First-principles data

[r²SCAN] Ba2PtNpO6 [C2/m, #12]: closest Np–O contact distance = 1.97 Å, closest Pt–O contact distance = 2.01 Å, closest Ba–O contact distance = 2.65 Å
[r2SCAN+U] LiRaFeF6 [P312, #149]: closest Fe–F contact distance = 1.94 Å, closest Li–F contact distance = 2.03 Å, closest Ra–F contact distance = 2.69 Å
[r²SCAN] BaTaH7 [P21, #4]: closest Ta–H contact distance = 1.81 Å, closest Ba–H contact distance = 2.50 Å
[r²SCAN] BaGaNbO5 [C2/c, #15]: closest Ga–O contact distance = 1.85 Å, closest Nb–O contact distance = 1.96 Å, closest Ba–O contact distance = 2.62 Å
[r2SCAN+rVV10] Hf2TaSe6 [C2/m, #12]: closest Ta–Se contact distance = 2.60 Å, closest Hf–Se contact distance = 2.65 Å
[r²SCAN] TlSnHF6 [P1]: closest H–F contact distance = 1.04 Å, closest Sn–F contact distance = 1.94 Å, closest Tl–F contact distance = 2.70 Å
[r2SCAN+rVV10] Tl5NpS5 [P-1, #2]: closest Np–S contact distance = 2.51 Å, closest Tl–S contact distance = 2.93 Å
[r2SCAN+rVV10] NaCuIrBr6 [P-31c, #163]: closest Ir–Br contact distance = 2.48 Å, closest Cu–Br contact distance = 2.57 Å, closest Na–Br contact distance = 2.91 Å
[r²SCAN] ScInS2 [P63/mmc, #194]: closest Sc–S contact distance = 2.59 Å, closest In–S contact distance = 3.14 Å
[r²SCAN] Ca3MgCu2 [C2/m]: nearest-neighbour Cu–Cu distance = 2.45 Å, closest Mg–Cu contact distance = 2.72 Å, closest Ca–Cu contact distance = 2.93 Å
[r2SCAN+rVV10] Pd2ZrSe3 [P21/m, #11]: closest Pd–Se contact distance = 2.46 Å, closest Zr–Se contact distance = 2.63 Å
[r2SCAN+rVV10] CdBeTe2 [Cm, #8]: closest Be–Te contact distance = 2.43 Å, closest Cd–Te contact distance = 2.79 Å